{"compound": "TaNb₃Pt₄Si₄", "space_group": "Pm", "method": "DFT-PBEsol", "energy of formation [eV per atom]": -0.9}
{"compound": "Pt₄Ni₃PdAu₄Ga₄", "space_group": "I4mm", "method": "r²SCAN+rVV10", "remark": "doubtful: it includes the strain energy of another functional's geometry", "energy of formation [eV per atom]": -0.3}
{"compound": "SnO₂", "space_group": "P6₃22", "method": "DFT-HSE06", "energy of formation [eV per atom]": -1.3, "expt.": "SnO2 (rutile, P42/mnm): formation enthalpy = -138.8 kcal/mol"}
{"compound": "Zr₂CoGe", "space_group": "Pmc2₁", "method": "DFT-HSE06", "remark": "doubtful: it includes the strain energy of another functional's geometry", "energy of formation [eV per atom]": -0.5}
{"compound": "Ca₄GeS₅", "space_group": "I4", "method": "PET-OMat-S (machine-learned potential)", "energy of formation [eV per atom]": -1.8}
{"compound": "MgPd₅Ag₄", "space_group": "P4/mmm", "method": "vdW-DF-C09", "remark": "doubtful: it includes the strain energy of another functional's geometry", "energy of formation [eV per atom]": -0.2}
{"compound": "Zr2TiS3Se3", "space_group": "Cm", "system": "sheet, 1 layer", "method": "DFT (LDA)", "remark": "doubtful: it includes the strain energy of another functional's geometry", "energy of formation [eV per atom]": -1.4}
{"compound": "CrCo4", "space_group": "I4/m", "method": "DFT-PBEsol", "remark": "doubtful", "energy of formation [eV per atom]": 0.0}